{"formula": "Ga₂PtRh₂", "sg": "P-3m1, trigonal", "xc": "DFT-r2SCAN", "hyperbolic bandwidth [eV]": 0.00, "absorptive part ε_2 of the interband dielectric function averaged from 800 to 2500 nm": 21}
{"formula": "MoRh3Zn2", "sg": "P4/mmm", "xc": "DFT-r2SCAN", "hyperbolic bandwidth [eV]": 0.00, "absorptive part ε_2 of the interband dielectric function averaged from 800 to 2500 nm": 39}
{"formula": "Pd₄Ca₂Si₃", "sg": "Cmce, orthorhombic", "xc": "DFT-r2SCAN", "hyperbolic bandwidth [eV]": 0.00, "absorptive part ε_2 of the interband dielectric function averaged from 800 to 2500 nm": 36}
{"formula": "PdIrSc₂", "sg": "P4/mmm, tetragonal", "xc": "DFT-r2SCAN", "hyperbolic bandwidth [eV]": 0.00, "absorptive part ε_2 of the interband dielectric function averaged from 800 to 2500 nm": 25}
{"formula": "Ti₄CuN₃", "sg": "P6₃/mmc, hexagonal", "xc": "DFT-r2SCAN", "hyperbolic bandwidth [eV]": 0.00, "absorptive part ε_2 of the interband dielectric function averaged from 800 to 2500 nm": 47}
{"formula": "V₄GeC₂P", "sg": "P-6m2, hexagonal", "xc": "DFT-r2SCAN", "hyperbolic bandwidth [eV]": 0.00, "absorptive part ε_2 of the interband dielectric function averaged from 800 to 2500 nm": 35}
{"formula": "Nb2PtGa", "sg": "P4/mmm", "xc": "DFT-r2SCAN", "hyperbolic bandwidth [eV]": 0.00, "absorptive part ε_2 of the interband dielectric function averaged from 800 to 2500 nm": 52}
{"formula": "Au₂Pd₄La", "sg": "I4/mmm, tetragonal", "xc": "DFT-r2SCAN", "hyperbolic bandwidth [eV]": 0.00, "absorptive part ε_2 of the interband dielectric function averaged from 800 to 2500 nm": 37}